Computed values

With PBEsol, we obtain for a (100)-oriented surface of Pb4SnTe5 (No. 71) (4.5 Å thick film) a surface energy per unit area of 0.2 J/m2. With r²SCAN, we obtain for a (110)-oriented surface of Sc3Rh2Al (No. 123) (6.8 Å thick film) a surface energy per unit area of 1.6 J/m2. Calculations on the (110) surface of Sc8AgGa2 (C2/m) (8.9 Å film) with PBEsol yield a surface energy per unit area of 1.4 J/m2. With PET-OMat-S (machine-learned potential), we obtain for a (100)-oriented surface of Zr4RhGa (No. 97) (13.3 Å thick film) a surface energy per unit area of 1.7 J/m2. Calculations on a (010)-oriented surface of GaAl4P4As (No. 8) (3.9 Å thick film) with PET-OMat-S (machine-learned potential) yield a surface energy per unit area of 0.6 J/m2. With BEEF-vdW, we obtain for a (001)-oriented surface of EuGa (No. 12) (5.2 Å thick film) (remark: doubtful: it includes the strain energy of another functional's geometry) a surface energy per unit area of 0.6 J/m2. With PBEsol, we obtain for a (010)-oriented surface of Li2NiO3 (No. 12) (4.2 Å thick film) a surface energy per unit area of 2.3 J/m2. Calculations on the (100) surface of Ba3Sr2Ca (Cmmm) (13.3 Å film) with PBEsol yield a surface energy per unit area of 0.4 J/m2. Calculations on a (110)-oriented surface of FePd4 (No. 87) (8.6 Å thick film) with optPBE-vdW (remark: doubtful: it includes the strain energy of another functional's geometry) yield a surface energy per unit area of 1.8 J/m2. With SevenNet-l3i5 (machine-learned potential), we obtain for the (11-20) surface of La2CuZnSi2 (P-6m2) (4.2 Å film) a surface energy per unit area of 1.1 J/m2. Calculations on a (10-10)-oriented surface of AuZn5 (No. 189) (16.5 Å thick film) with vdW-DF-C09 (remark: doubtful: it includes the strain energy of another functional's geometry) yield a surface energy per unit area of 1.8 J/m2. With PBEsol, we obtain for a (010)-oriented surface of TaNbMoP3 (No. 38) (8.1 Å thick film) (remark: doubtful: the cells may differ in a second way, such as a distortion that only some of them made, so their differences needn't come from the stated change) a surface energy per unit area of 2.7 J/m2. With HSE06, we obtain for a (110)-oriented surface of Pd8Cu (No. 139) (17.3 Å thick film) (remark: doubtful: it includes the strain energy of another functional's geometry) a surface energy per unit area of 1.5 J/m2. Calculations on a (100)-oriented surface of NiAu2In (No. 139) (4.0 Å thick film) with PBEsol yield a surface energy per unit area of 1.1 J/m2. With MEAM (force field), we obtain for a (100)-oriented surface of Fe2Pt3 (No. 43) (4.6 Å thick film) a surface energy per unit area of 2.1 J/m2. Calculations on a (010)-oriented surface of TiNb2Mo3 (No. 38) (11.4 Å thick film) with r2SCAN+SOC (remark: doubtful: it includes the strain energy of another functional's geometry) yield a surface energy per unit area of 2.5 J/m2. Calculations on the (100) surface of Mg2ZnS2Se (Cmc21) (17.9 Å film) with HISS (remark: doubtful: it includes the strain energy of another functional's geometry) yield a surface energy per unit area of 0.6 J/m2. Calculations on the (11-20) surface of Be2HgZnTe4 (P3m1) (6.3 Å film) with PBEsol yield a surface energy per unit area of 0.2 J/m2. Calculations on a (11-20)-oriented surface of Eu2H3Br (No. 164) (5.9 Å thick film) with PBEsol yield a surface energy per unit area of 0.7 J/m2. Calculations on the (010) surface of Cd5STe4 (Cm) (9.0 Å film) with PBEsol yield a surface energy per unit area of 0.3 J/m2. With r²SCAN, we obtain for a (010)-oriented surface of W3Mo2 (No. 69) (6.7 Å thick film) a surface energy per unit area of 3.4 J/m2. With PBEsol, we obtain for a (11-20)-oriented surface of Co3Ni (No. 166) (7.3 Å thick film) a surface energy per unit area of 2.9 J/m2. With r2SCAN+D3(BJ)+SOC, we obtain for a (100)-oriented surface of RuIn3 (No. 136) (10.5 Å thick film) (remark: doubtful: it includes the strain energy of another functional's geometry) a surface energy per unit area of 1.7 J/m2. Calculations on a (101)-oriented surface of Au5Zn4Ge (No. 123) (9.4 Å thick film) with HSE06 (remark: doubtful: it includes the strain energy of another functional's geometry) yield a surface energy per unit area of 1.0 J/m2. With PBEsol, we obtain for a (010)-oriented surface of ZrTiN (No. 12) (9.5 Å thick film) a surface energy per unit area of 2.4 J/m2. Calculations on a (10-10)-oriented surface of Sc3IrO (No. 167) (5.3 Å thick film) with PBEsol yield a surface energy per unit area of 1.5 J/m2. With r²SCAN, we obtain for a (11-20)-oriented surface of MgPb3S4 (No. 166) (10.1 Å thick film) a surface energy per unit area of 0.5 J/m2. With vdW-DF-C09, we obtain for the (100) surface of Li2WO4-IV (C2/c) (9.8 Å film) (remark: doubtful: it includes the strain energy of another functional's geometry) a surface energy per unit area of 0.7 J/m2. Calculations on a (010)-oriented surface of HfNb2MoC4 (No. 12) (7.9 Å thick film) with PBEsol yield a surface energy per unit area of 3.3 J/m2. With r²SCAN, we obtain for a (11-20)-oriented surface of Sc4PtCu2Al (No. 166) (11.5 Å thick film) a surface energy per unit area of 1.4 J/m2. With r²SCAN, we obtain for a (100)-oriented surface of CsHIF7 (No. 2) (10.2 Å thick film) a surface energy per unit area of 0.2 J/m2. With r2SCAN+rVV10, we obtain for a (001)-oriented surface of BiGaO3 (No. 14) (15.1 Å thick film) a surface energy per unit area of 0.6 J/m2.